Simulation summary

1. Hf$_{3}$Ni$_{4}$Zn$_{2}$ in C2/m: AM05 theoretical band gap 0.0 eV